Simulation summary

Task: estimate the DFT (r2SCAN) result for C on O's site next to Sn on Hf's site in monoclinic HfO2 (P21/c) (charge +2, at a 3-fold site of O, C1 symmetry).
Answer: average distance between the defect C atom and 2 neighboring O atoms 1.415 Å and net integrated spin magnetization 0 Bohr magnetons